Computed values

A surface In atom (bonded to 5 O; 3.6 Å below the adsorbate-free surface's top heavy atom) beside reacted (3-dimethylaminopropyl)dimethylindium (split into C6H15InN (on O) and CH3 (on In)) on InGaZnO4 (amorphous, bare surface) (at a coverage of 0.86/nm²) was studied in r²SCAN on r²SCAN+rVV10 geometries (remark: one small patch, and a learned potential made the glass; other products may be lower), where its Bader charge of In (ground state) equals 1.92 e and its Bader charge of In (with the core hole, counting its charge) equals 2.33 e.
Within r2SCAN, a vacancy of In next to a vacancy of P in zinc-blende InP (F-43m) (charge -2) is found to have a Bader charge of In (mean over 2 atoms 2.8 Å from the defect's centre) of 0.59 e, a Bader charge of P (mean over 3 atoms 2.9 Å from the defect's centre) of -0.69 e, a Bader charge of In (one atom 3.4 Å from the defect's centre) of 0.73 e, a Bader charge of P (mean over 2 atoms 4.1 Å from the defect's centre) of -0.81 e, a Bader charge of In (mean over 3 atoms 4.2 Å from the defect's centre) of 0.78 e and a Bader charge of In (mean over 3 atoms 4.3 Å from the defect's centre) of 0.79 e.
Within r2SCAN, Bi replacing In (BiIn) in bixbyite indium sesquioxide (Ia-3, cubic) (charge +2, on the In site with 6 O at 2.18 Å, atom: In with 6 O at 2.10 to 2.30 Å, 3.4 Å from the defect) is found to have a Bader charge of In (ground state) of 1.93 e and a change in the Bader charge of In (from the perfect crystal) of 0.00 e.